Computed values

- otherwise H-terminated Si(001)-2×1, band of the bend of GeH bonded to three Si (2 modes per cell) at the reacting site after the step H2O(g) → OH* + H* (at the two atoms of one dimer (bare Si and bare Ge)), simulation cell of 2.4 nm²: PBEsol (remark: not checked against measurements; the product may have lower forms) infrared intensity (per cell, field normal to the surface) 0.5 km/mol
- polar Pca2₁ HfO2 with cation-site La and anion-site H fractions of 6.25% and 3.12% respectively, cell and ions relaxed to zero stress, single Hf30La2O62H2 SQS cell, single-domain state, 1 along the long axis, 3 along P measured from the fluorite phase: PBEsol (remark: not checked against measurements) elastic constant C11 357 GPa, elastic constant C22 370 GPa, elastic constant C33 363 GPa, elastic constant C23 127 GPa, elastic constant C13 111 GPa, elastic constant C12 143 GPa
- wet-etch step in which H3PO4 in water breaks the W-O bond of the WO3 cluster model WO2(OH)-OWO2OH, 6 added explicit waters, c(etchant) = 1 mol/L, via initial addition of the new group to the metal: ωB97M-V/SMD//B3LYP-D4 (remark: this method missed its lab check; the vibrations don't confirm a saddle; the metal has fewer neighbors than in many solids, so may react far more easily than its film; the metal may hold too few waters; ωB97M-V's barriers on metals are below measured ones; forms with a further bridge, which can be much lower, were left out) gas-phase electronic part of the Gibbs energy barrier at 25 °C 138.7 kJ/mol, continuum solvation part of the Gibbs energy barrier at 25 °C -100.6 kJ/mol, zero-point part of the Gibbs energy barrier at 25 °C -0.5 kJ/mol, thermal enthalpy part of the Gibbs energy barrier at 25 °C -2.0 kJ/mol, entropic (-TΔS) part of the Gibbs energy barrier at 25 °C 3.5 kJ/mol
- hydroxylated bixbyite In2O3(111), with 3.4 bridging OH per nm², C atom (in C5H7O2; bonded to 3 H and C; one of 2 alike) of reacted acetylacetone (enol) (split into C5H7O2 (on In) and H (on O)), coverage 0.56 per nm²: r2SCAN ΔSCF on r2SCAN+rVV10 geometries (remark: other products may be lower) core-level C 1s binding energy (from the vacuum level of the adsorbate-free surface, calibrated to one measured line) 289.40 eV
- interstitial O in amorphous In-Ga-Zn oxide (In:Ga:Zn = 1:2:1), at a site where it rests at charge 0 as a peroxide ion, with O bonded to Ga at 1.91 Å, Zn at 1.94 Å, and O bonded to Ga at 1.87 Å: HSE06 (remark: a learned potential made the glass; not checked against measurements, and a related check on crystals missed; a single hole may be bound too weakly; one site in one model; includes a lasting rearrangement of the glass) transition level below conduction band (-1/-2) 1.50 eV, transition level above valence band (-1/-2) 1.27 eV
- clean InAs(001)-β2(2×4), reaction H2S(g) → SH* + H* (dissociative adsorption; SH goes to the In atom and H to the As atom) at a threefold atom at the trench's edge and the dimer atom that it bears (bare In and bare As), 2.96 nm² cell: HSE06-D3(BJ)//r2SCAN+rVV10 (remark: r2SCAN+rVV10 missed its lab check on barriers) activation barrier (from the adsorbed state) 0.75 eV, transition-state energy (relative to the separated reactants) 0.00 eV, reverse barrier 1.02 eV
- MgZn7Se8 (F-43m), interstitial N, an ordered alloy, with the pure elements as reservoirs: HSE06 (remark: a lower state may be missing; not checked against measurements) formation energy with Fermi level in mid gap 3.68 eV, most stable charge with Fermi level in mid gap 0.00 e, formation energy with Fermi level at valence band top (charge +1) 3.06 eV, formation energy with Fermi level at valence band top (charge 0) 3.68 eV, formation energy with Fermi level at valence band top (charge -1) 5.37 eV
- (Ga, Y) co-doped layered hexagonal AlN with 8.33% Ga and 8.33% Y on the cation sites, layers held flat, cell and ions relaxed to zero stress, single Al40Ga4Y4N48 SQS cell: r2SCAN+rVV10 mean Bader charge of Al 2.52 e, mean Bader charge of Ga 1.71 e, mean Bader charge of Y 1.95 e, mean Bader charge of N -2.40 e